Simulation summary

## AuK3Te (Cmcm), Au-197 Moessbauer spectrometry
r²SCAN+rVV10 results
quadrupole splitting ΔE_Q of Au: 0.18 mm/s
principal EFG component V_zz at the Au site: 1.73 ×10²¹ V/m²
EFG asymmetry parameter η at the Au site: 0.12